Calculated properties

| compound | space group | case | theory | result |
|---|---|---|---|---|
| tetragonal V2CrPd9 | No. 123 | - | DFT (r2SCAN) | magnetization M 0.00 μB per atom |
| hexagonal Ca2AgZn2P3 | No. 194 | - | DFT (r2SCAN) | K/μ 1.67; longitudinal sound velocity vL 5.48 km/s; shear wave velocity 3.16 km/s; Debye-averaged speed of sound 3.51 km/s; Debye characteristic temperature 386 K; theoretical minimum κL 0.89 W/m-K |
| monoclinic TlOsTaO6 | No. 8 | - | DFT (r2SCAN) | convex hull distance ΔE_hull 37 meV per atom; cohesive energy per atom 5.75 eV/atom; volumetric mass density 8.12 g/cc; ΔEf with SOC -1.822 eV/atom |
| monoclinic AgCuGa2Te2Se2 | No. 5 | - | r²SCAN+rVV10 | elastic constant C11 92.6 GPa; elastic constant C12 49.1 GPa; elastic constant C13 31.4 GPa; elastic constant C22 76.3 GPa; elastic constant C23 50.3 GPa; elastic constant C33 99.6 GPa |
| tetragonal CeOs2Si2 | No. 139 | - | DFT (r2SCAN) | Ce-5d N(EF) per eV per Ce atom 0.52; Ce-4f N(EF) per eV per Ce atom 1.67; Os-5d N(EF) per eV per Os atom 0.57; Si-3p N(EF) per eV per Si atom 0.19 |
| tetragonal ScZrSn | No. 129 | - | DFT (r2SCAN) | Sc-3d N(EF) per eV per Sc atom 0.50; Zr-4d N(EF) per eV per Zr atom 0.82; Sn-5s N(EF) per eV per Sn atom 0.005; Sn-5p N(EF) per eV per Sn atom 0.18 |
| monoclinic La6AsP3Se2 | No. 12 | - | r²SCAN+rVV10 | plasma energy 3.58 eV; r.m.s. Fermi speed 6.66 ×10⁵ m/s; ρλ 26.2 ×10⁻¹⁶ Ω m²; min. plasma freq. 3.48 eV; ωp,max 3.67 eV; electrical resistivity times electron mean free path (ρ·λ) for transport along the best axis 25.1 ×10⁻¹⁶ Ω m² |
| hexagonal CaLaPd4In2 | No. 187 | - | DFT (r2SCAN) | D(EF) 0.51 per eV per atom |
| tetragonal Mg5Ag4Sn | No. 123 | - | DFT (r2SCAN) | bulk modulus B0 64 GPa |
| Heusler HoAu2In | - | - | DFT (r2SCAN) | ratio of absorption cross-section to particle volume for a small sphere suspended in water at wavelengths of 400 to 700 nm 29 μm²/μm³; ratio of absorption cross-section to particle volume for a small sphere suspended in water at wavelengths of 700 to 1350 nm 2.8 μm²/μm³ |
| triclinic TlIn2AlF6 | No. 2 | - | DFT (r2SCAN) | energy separation ΔE to the next valence band 0.70 eV |
| tetragonal Mg4Sb2O | No. 139 | - | DFT (r2SCAN) | K/μ 1.82; longitudinal sound velocity vL 5.20 km/s; shear wave velocity 2.93 km/s; Debye-averaged speed of sound 3.26 km/s; Debye characteristic temperature 362 K; theoretical minimum κL 0.86 W/m-K |
| orthorhombic NiIr3 | No. 44 | - | DFT (r2SCAN) | μ_0M_s 0.42 T; spin polarisation at the Fermi level -34 % |
| trigonal La9Co2In3 | No. 164 | - | DFT (r2SCAN) | elastic constant C11 69.4 GPa; elastic constant C12 25.2 GPa; elastic constant C13 19.6 GPa; elastic constant C33 75.3 GPa; elastic constant C44 19.6 GPa; elastic constant C14 -5.6 GPa |
| tetragonal Ba2IClF2 | No. 99 | - | r²SCAN+rVV10 | convex hull distance ΔE_hull 25 meV per atom; cohesive energy per atom 4.95 eV/atom; volumetric mass density 4.95 g/cc; ΔEf with SOC -3.443 eV/atom |
| tetragonal RbK3H4 | No. 139 | - | DFT (r2SCAN) | theoretical Eg (direct) 3.53 eV |
| hexagonal CaGdNi2P2 | No. 194 | - | DFT (r2SCAN) | formation enthalpy -1.16 eV/atom |
| hexagonal Ti4C2SeS | No. 187 | - | DFT (r2SCAN) | reflectivity (450 nm) 34 %; reflectivity (550 nm) 42 %; reflectivity (633 nm) 48 %; reflectivity (650 nm) 49 % |
| tetragonal Ca2HfPt7As3 | No. 119 | - | DFT (r2SCAN) | bulk modulus B0 145 GPa |
| C12H16N4NiO4S | C2/c | - | r²SCAN+rVV10 | electron mass 11° off the c-axis 6.8 m₀; me* (11° from a*) 12 m₀; conduction-band effective mass along b 26 m₀ |
| TmV6Sn6 | P6/mmm | - | DFT (r2SCAN) | D(EF) 0.30 per eV per atom |
| monoclinic Ca4Au5Ge2 | No. 10 | - | DFT (r2SCAN) | spectral extent of optical hyperbolicity 0.34 eV; mean imaginary part of the interband dielectric function from 800 to 2500 nm 29 |
| CuMg14FeO16 | P4/mmm | - | r²SCAN+U | dNN(Mg–O) 2.04 Å; dNN(Cu–O) 2.10 Å; dNN(Fe–O) 2.10 Å |
| Sr2IrPdN | P4/mmm | 193Ir Mössbauer spectrum | DFT (r2SCAN) | Ir isomer shift relative to Ir metal 1.88 mm/s |